First-principles data

crystal & symmetry & system & theory & strain energy per atom [meV/atom] & uniaxial stress σ (positive in tension) [GPa] \\
\hline
Nb$_2$Mo$_2$CN$_3$ & P2/m, monoclinic & under uniaxial strain of +1% in the [010] direction & SevenNet-0 (machine-learned potential) & 0.587 & 1.751 \\